First-principles data

At the DFT-HSE06 level, substitutional magnesium on the hafnium site complexed with substitutional tantalum on the hafnium site in m-hafnia (lowest formation energy configuration for each q) (remark: the pair may not be bound; the supercell may bias an open shell's anisotropy; not checked against measurements) shows a transition level above the valence band top at a hydrostatic volume change of -1.5% (-2/-3) of 5.721 eV, a transition level above the valence band top at a hydrostatic volume change of +1.5% (-2/-3) of 5.561 eV, a transition level above the valence band top at -2% biaxial strain in the (001) plane (-2/-3) of 5.798 eV, a transition level above the valence band top at +2% biaxial strain in the (001) plane (-2/-3) of 5.474 eV, a transition level above the valence band top at -1% strain under uniaxial stress along [100] (-2/-3) of 5.691 eV and a transition level above the valence band top at +1% strain under uniaxial stress along [100] (-2/-3) of 5.573 eV. At the DFT-HSE06 level, substitutional zirconium on the aluminum site complexed with substitutional zirconium on the aluminum site in aluminum nitride (lowest formation energy configuration for each q) (remark: the spin is unsure; not checked against measurements) shows a transition level above the valence band top at a hydrostatic volume change of -1.5% (0/-1) of 4.769 eV, a transition level above the valence band top at a hydrostatic volume change of +1.5% (0/-1) of 4.735 eV, a transition level above the valence band top at -2% biaxial strain in the (001) plane (0/-1) of 5.010 eV, a transition level above the valence band top at +2% biaxial strain in the (001) plane (0/-1) of 4.505 eV, a transition level above the valence band top at -1% strain under uniaxial stress along [100] in the most favourable orientation (0/-1) of 4.786 eV and a transition level above the valence band top at +1% strain under uniaxial stress along [100] in the most favourable orientation (0/-1) of 4.678 eV. According to DFT-HSE06, Cd on In's site next to P on In's site in zinc-blende InP (F-43m) (in its lowest form at each charge) has a transition level above the valence band top at a hydrostatic volume change of -1.5% (0/-1) of 1.294 eV, a transition level above the valence band top at -2% biaxial strain in the (001) plane in the most favourable orientation (0/-1) of 1.236 eV, a transition level above the valence band top at -1% strain under uniaxial stress along [110] in the most favourable orientation (0/-1) of 1.245 eV and a transition level above the valence band top at +1% strain under uniaxial stress along [110] in the most favourable orientation (0/-1) of 1.268 eV. At the DFT-HSE06 level, substitutional scandium on the tin site in rutile stannic oxide (P4_2/mnm) (lowest formation energy configuration for each q) (remark: the supercell may bias an open shell's anisotropy; not checked against measurements) shows a transition level above the valence band top at a hydrostatic volume change of -1.5% (+1/0) of 0.300 eV, a transition level above the valence band top at a hydrostatic volume change of +1.5% (+1/0) of 0.341 eV, a transition level above the valence band top at -2% biaxial strain in the (001) plane (+1/0) of 0.304 eV, a transition level above the valence band top at +2% biaxial strain in the (001) plane (+1/0) of 0.355 eV, a transition level above the valence band top at -1% strain under uniaxial stress along [100] (+1/0) of 0.321 eV and a transition level above the valence band top at +1% strain under uniaxial stress along [100] (+1/0) of 0.325 eV.